Calculated properties

Mn(Si) in TiSi2 [Fddd] was studied in RPBE on r2SCAN geometries (remark: not checked against measurements), where its heat of solution of manganese (references: bulk Mn and bulk Si) equals 1.33 eV.

Within rev-vdW-DF2 on r2SCAN+rVV10 geometries, one H2 molecule in GeS2 in the amorphous state (lowest-energy interstitial site of one cell, centre 3.38 Å from the nearest pristine host atom, shortest contact with the host H···S 3.24 Å) (remark: not checked against measurements; a learned potential made the glass) is found to have an E_sol (vs. free gas, < 0 if bound) of -0.13 eV.

Mn on Al's site in RuAl [Pm-3m] (rich limits set by the pure elements or spontaneous vacancies, ignoring other compounds) was studied in RPBE on r2SCAN geometries (remark: not checked against measurements), where its defect formation energy of dissolved Mn, Ru-rich chemical potentials, bulk Mn reference equals -0.37 eV and its defect formation energy of dissolved Mn, Al-rich chemical potentials, bulk Mn reference equals 0.90 eV.

One H2 molecule in a-SiBCN (8 at.% H, Si28B24N54C8H10 supercell) (min.-energy site, 1 cell, d(center–nearest atom) = 2.31 Å in pristine glass, min. contact d(H···H) = 2.31 Å) was studied in PBE0-D3(BJ) on r2SCAN+rVV10 geometries (remark: not checked against measurements; the glass is a bond-switching model; for the intact gas, which may also react with the glass), where its E_sol (vs. free gas, < 0 if bound) equals -0.19 eV.

Within PBEsol on r2SCAN geometries, interstitial Cu in amorphous ZrO2 (q = +1, midgap Fermi level, mean over the most stable site in each supercell) (remark: not checked against measurements; a learned potential made the glass) is found to have a dissolution energy relative to bulk Cu of 0.38 eV and a solution energy with a gas-phase Cu atom as reference of -3.69 eV.

One Cl2 molecule in glassy SiO2 of low density (lowest-energy interstitial site of one cell, centre 3.65 Å from the nearest pristine host atom, shortest contact with the host Cl···O 2.79 Å) was studied in r2SCAN on r2SCAN+rVV10 geometries (remark: not checked against measurements; the glass is a bond-switching model), where its E_sol (vs. free gas, < 0 if bound) equals -0.25 eV.

an extra Sc atom in amorphous InGaZnO4 (charge +3, Fermi level at mid-gap, mean over cells' lowest sites) was studied in r2SCAN (remark: not checked against measurements; a learned potential made the glass), where its dissolution energy relative to bulk Sc equals -7.88 eV and its solution energy with a gas-phase Sc atom as reference equals -11.88 eV.

Au on Si's site in WSi2 [I4/mmm] (rich limits set by the pure elements or spontaneous vacancies, ignoring other compounds) was studied in r2SCAN (remark: not checked against measurements; may not be converged with the cell's size), where its defect formation energy of dissolved Au, W-rich chemical potentials, bulk Au reference equals 2.23 eV and its defect formation energy of dissolved Au, Si-rich chemical potentials, bulk Au reference equals 2.70 eV.

Mo(Co) in CoSi2 [Fm-3m] (chemical potentials bounded by the elemental phases or spontaneous vacancy formation, competing compounds not considered) was studied in PBEsol on r2SCAN geometries (remark: not checked against measurements), where its defect formation energy of dissolved Mo, Co-rich chemical potentials, bulk Mo reference equals 2.89 eV and its defect formation energy of dissolved Mo, Si-rich chemical potentials, bulk Mo reference equals 1.15 eV.

One Ar atom in non-crystalline SiCN hydrogenated to 39 at.% H (cell formula Si36N22C28H54) (lowest-energy interstitial site of one cell, centre 2.86 Å from the nearest pristine host atom, shortest contact with the host Ar···H 2.88 Å) was studied in rev-vdW-DF2 on r2SCAN+rVV10 geometries (remark: not checked against measurements; the glass is a bond-switching model), where its E_sol (vs. free gas, < 0 if bound) equals -0.24 eV.

interstitial Bi in amorphous SiO2 (q = +2, midgap Fermi level, mean over the most stable site in each supercell) was studied in PBEsol on r2SCAN geometries (remark: not checked against measurements; a learned potential made the glass), where its dissolution energy relative to bulk Bi equals 4.18 eV and its solution energy with a gas-phase Bi atom as reference equals 1.28 eV.

Within optB86b-vdW on r2SCAN geometries, Ru on Zr's site in ZrN [Fm-3m] (remark: not checked against measurements) is found to have a heat of solution of ruthenium (references: bulk Ru and bulk Zr) of 5.09 eV.